First-principles data

LAK on r²SCAN geometries predicts that an O atom (of a hydroxyl; neighbours In at 2.19 Å (which has 5 O), In at 2.19 Å (6 O), In at 2.30 Å (5 O); H at 0.974 Å; 0.97 Å from the defect) at an O vacancy holding two H (charge +2; as one H on metal and a hydroxyl; the missing O was bonded to 2 In and 1 Zn; nearest metals In at 2.1 Å, Zn at 2.1 Å, In at 2.2 Å, Ga at 2.9 Å and Zn at 3.4 Å) in amorphous InGaZnO4 (cooled at 3 K/ps) (remark: such values missed their lab check; a learned potential made the glass) has a quadrupole coupling C_Q of ¹⁷O of -6.15 MHz and a field-gradient asymmetry η of 0.17.